Calculated properties

Al1 Ga3 Sc3 (C2/m, monoclinic) | r2SCAN | C44 70.2 GPa | C55 54.0 GPa | C66 61.1 GPa | C15 2.7 GPa | C25 0.3 GPa | C35 1.0 GPa
Li2 Sc2 Se6 U1 (C2/m, monoclinic) | r2SCAN | electron density-of-states effective mass 6.8 m₀ | effective density of states in the conduction band at room temperature 4.5e+20 cm^-3 | CB1–CB2 separation within the CBM spin channel 0.16 eV | effective mass of holes 18 m₀ | DOS effective mass m*_DOS (holes) 14 m₀ | valence-band effective DOS at room temperature 1.3e+21 cm^-3
Au3 Nb2 Pd4 (C2/m, monoclinic) | r2SCAN | ⟨V_Bader⟩(Nb) 12.9 Å^3 | ⟨V_Bader⟩(Pd) 16.0 Å^3 | ⟨V_Bader⟩(Au) 18.2 Å^3
Na3 Nd1 S6 Sm2 (C2/m, monoclinic) | r2SCAN (remark: 4f levels left out) | convex hull distance ΔE_hull 1 meV atom⁻¹ | ρ_calc 4.08 g cm⁻³
As1 Ba1 Fe2 N2 (P2₁/m, monoclinic) | r2SCAN | ρλ along the worst axis 232 ×10⁻¹⁶ Ω m²
Ag1 Ge1 Te4 (P2₁/m, monoclinic) | r²SCAN+rVV10 | V/N 29.8 Å3/atom
VCoIr2 (P4/mmm) | r2SCAN | interband imaginary permittivity ε″ at 0.5 eV 80 | interband imaginary permittivity ε″ at 0.75 eV 75 | interband imaginary permittivity ε″ at 1 eV 69 | interband imaginary permittivity ε″ at 1.25 eV 76 | interband imaginary permittivity ε″ at 1.5 eV 58 | interband imaginary permittivity ε″ at 2 eV 46
Bi3 Ge1 Li3 Mg5 (R3m, rhombohedral) | r²SCAN+rVV10 | Bader partial charge averaged over Li sites 0.87 e | Bader partial charge averaged over Mg sites 1.53 e | Bader partial charge averaged over Ge sites -3.04 e | Bader partial charge averaged over Bi sites -2.40 e